{"formula": "Li2AuAl", "sg": "F-43m", "xc": "DFT-r2SCAN", "ratio of the second-largest to the largest principal plasma energy": 1}
{"formula": "orthorhombic BaHfS₃", "sg": "Pnma, No. 62", "xc": "r2SCAN+rVV10", "electron effective mass for density of states calculations [mₑ]": 0.47, "electron effective mass in the lightest direction [mₑ]": 0.25, "electron effective mass in the heaviest direction [mₑ]": 0.57, "interband spacing to the next-higher band at the electron band edge [eV]": 0.07, "hole density-of-states effective mass [mₑ]": 1.95, "mh* along the lightest direction [mₑ]": 1.38}
{"formula": "TaPtTl", "sg": "F-43m", "xc": "DFT-r2SCAN", "volume [Å3/atom]": 20.6}
{"formula": "orthorhombic ZrBi", "sg": "Cmcm, No. 63", "xc": "r2SCAN+rVV10", "net magnetic moment μ [Bohr magnetons per atom]": 0.00}